p(2×2)-reconstructed clean Si(100) with buckled dimers, one impact of a neutral 25 eV Ar atom, incident along the normal, aimed at a point 0.1 Å from the highest Si atom, on a line that passes 0.10 Å from Si at the top and 1.82 Å from Si 1.4 Å below the top, slab at 0 K | r²SCAN+rVV10 on r²SCAN geometries (remark: not checked against measurements; not converged with the k-mesh; one trajectory, not a mean) | E(relaxed slab) + E(departed species at rest) − E(initial slab) − E(free projectile) 4.09 eV